DFT results

1. amorphous InGaZnO4, O atom (bonded to 1 In, 2 Ga and 1 Zn; 3.86 Å from the defect) at an O vacancy holding one H (charge +1; as H on metal; the missing O was bonded to 2 Ga and 2 Zn; nearest metals Zn at 1.7 Å, Ga at 1.7 Å, Ga at 2.3 Å, Zn at 2.6 Å and Zn at 3.6 Å): r2SCAN (remark: such values missed their lab check; a learned potential made the glass) ¹⁷O NMR quadrupolar coupling parameter C_Q 3.69 MHz, EFG asymmetry parameter η 0.58